We ran DFT-HSE06 on AuSnGeAs (R3m) and found that its calculated band gap in the presence of spin-orbit coupling is 0.00 eV.